Computed values

DFT-LDA predicts that MgHfPd<sub>2</sub> (Fm-3m) (+3% biaxial strain in the (111) plane, other dimensions held) has a computed band gap E<sub>g</sub> of 0.0 eV.

r2SCAN meta-GGA predicts that Nb<sub>8</sub>Al (Fmmm) has a unit-cell edge length a of 4.620 Å, a b-axis length of 9.832 Å, a unit cell dimension c of 14.11 Å, a volumetric mass density of 7.980 g cm⁻³ and a mean nearest-neighbor separation of 2.814 Å.

r²SCAN+rVV10 gives Ba<sub>2</sub>NiZnAs<sub>2</sub> (P-6m2) a DOS near E<sub>F</sub> (about ±0.2 eV) of 0.559 states/eV per atom.

vdW-DF2 gives HfPtAu2 (P4/mmm) (remark: doubtful: it relaxed to a cell whose proportions differ from the given one's by over 8%) a computed band gap E<sub>g</sub> of 0.0 eV.

HISS+SOC gives Al<sub>2</sub>IBr (C2/m) (on the lattice of Ga2IBr) a computed band gap E<sub>g</sub> of 1.4 eV.

r2SCAN meta-GGA predicts that Y<sub>3</sub>PdAl<sub>3</sub>Ge<sub>2</sub> (P-62m) has an enthalpy of formation of -0.9 eV atom⁻¹.

SCAN predicts that LuSc2InGaN5 (Imm2) (remark: doubtful: it includes the strain energy of another functional's geometry) has an enthalpy of formation of -1.2 eV atom⁻¹.

HSE06 hybrid DFT predicts that BaEu<sub>4</sub>Cd (P4/mmm) (remark: doubtful: it relaxed to a cell whose proportions differ from the given one's by over 8%) has a magnetic moment of 5.1 μ_B/atom.

HSE06 hybrid DFT predicts that Ca<sub>2</sub>Mg<sub>2</sub>AsSe<sub>2</sub>Cl (Imm2) has a computed band gap E<sub>g</sub> of 2.3 eV.

GGA-PBEsol predicts that AuCuSb (F-43m) (on the lattice of AuSnSb) (remark: without LO-TO splitting) has a maximum zone-center phonon frequency (no LO-TO splitting) of 79 1/cm.

GGA-PBEsol predicts that InAl<sub>3</sub>As<sub>2</sub>Sb<sub>2</sub> (Cm) has a v<sub>t</sub> (polycrystal) of 2.540 km/s and a Debye temperature derived from elastic moduli of 280.6 K.

GGA-PBEsol gives SrZrCo2 (P4/mmm) (on the lattice of CaZrCo2) a magnetic moment of 0.1 μ_B/atom.

GGA-PBEsol gives La<sub>2</sub>SiO<sub>5</sub> (I4<sub>1</sub>/amd) a directionally averaged hole effective mass (harmonic mean) of 2.489 m_0, a Voigt–Reuss–Hill shear modulus of 51.50 GPa, an E<sub>Hill</sub> of 135.8 GPa, an elastic tensor component C<sub>11</sub> of 221.9 GPa and an elastic tensor component C<sub>12</sub> of 103.8 GPa.

r2SCAN meta-GGA gives SrAl<sub>2</sub>S<sub>2</sub>Se<sub>2</sub> (Cccm) (remark: doubtful) an electron effective mass of 0.66 m_0.

r2SCAN meta-GGA predicts that AuCu<sub>3</sub>In<sub>2</sub> (Amm2) has an enthalpy of formation of 0.0 eV atom⁻¹.

HSE06 hybrid DFT gives CsSrInBr<sub>6</sub> (P312) a computed band gap E<sub>g</sub> of 4.1 eV.

HSE06 hybrid DFT gives CdZn3SeTe3 (Amm2) a computed minimum direct band gap of 1.772 eV and a directionally averaged hole effective mass (harmonic mean) of 0.241 m_0.

vdW-DF-cx gives Al<sub>3</sub>Zn<sub>2</sub>Sn (P4/mmm) a DOS near E<sub>F</sub> (about ±0.2 eV) of 0.431 states/eV per atom.

GGA-PBEsol gives RuIr (P4/nmm) a mean atomic volume of 14 Å^3/atom.

vdW-DF-cx gives Cs<sub>3</sub>AuC<sub>4</sub>N<sub>4</sub> (R3c) a directionally averaged hole effective mass (harmonic mean) of 3.089 m_0.

HISS gives Cu<sub>10</sub>SnGe (C2/m) a computed band gap E<sub>g</sub> of 0.0 eV.

r²SCAN+rVV10 predicts that ZrMn2S6 (P-3m1) has a largest single-site spin moment (m<sub>max</sub>) of 3.266 Bohr magnetons.

GGA-PBEsol gives BeCdHgZnS4 (Pm) a directionally averaged hole effective mass (harmonic mean) of 0.345 m_0, a Voigt–Reuss–Hill shear modulus of 27.13 GPa, an E<sub>Hill</sub> of 72.28 GPa, a Poisson's ratio from the Hill-averaged bulk and shear moduli of 0.332 and a v<sub>L</sub> (polycrystal) of 4.537 km/s.

GGA-PBEsol predicts that Al<sub>8</sub>P<sub>4</sub>As<sub>3</sub>Sb (P3m1) (-2.25% uniaxial strain along [11-20], other dimensions held) (remark: without LO-TO splitting) has a maximum zone-center phonon frequency (no LO-TO splitting) of 452 1/cm.